Calculated properties

| Crystal | Space group | System | Theory | Remark | Result |
|---|---|---|---|---|---|
| hexagonal intermetallic TaAl | P63/mmc, hexagonal | neutral Ta-on-Al antisite, 36 atoms/cell | DFT-PBEsol | - | density of states within about 0.4 eV of the Fermi level 0.560 states/eV per atom |
| hexagonal intermetallic Cu3Sn | P63/mmc, hexagonal | - | DFT (r2SCAN) | - | density of states within about 0.4 eV of the Fermi level 0.269 states/eV per atom |
| monoclinic Ge4Si2Ti3 | C2, monoclinic | - | vdW-DF-cx | - | density of states within about 0.4 eV of the Fermi level 0.444 states/eV per atom |
| tetragonal intermetallic CaPd2Zn2 | I4/mmm, tetragonal | - | rMS-RPBEl | - | density of states within about 0.4 eV of the Fermi level 0.326 states/eV per atom |
| rhombohedral C7Mo2Si5 | R3m, rhombohedral | - | OFR2 | - | density of states within about 0.4 eV of the Fermi level 0.267 states/eV per atom |
| monoclinic barium calcium ruthenium oxide (BaCaRu3O10) | Cm, monoclinic | - | DFT (r2SCAN) | doubtful | density of states within about 0.4 eV of the Fermi level 0.297 states/eV per atom; spin polarisation near the Fermi level 16.63 %; largest spin moment on one atom 1.087 μB |
| BaCu3S3 | R-3 | I substituting for S, 1 in 12 | optB88-vdW | doubtful: the average over energy may be far from the value at the Fermi level itself, and can even change the other way | density of states within about 0.4 eV of the Fermi level 0.512 states/eV per atom |
| rhombohedral CN2Nb3 | R32, rhombohedral | neutral N-on-C antisite, 48 atoms/cell | DFT (r2SCAN) | - | density of states within about 0.4 eV of the Fermi level 0.340 states/eV per atom |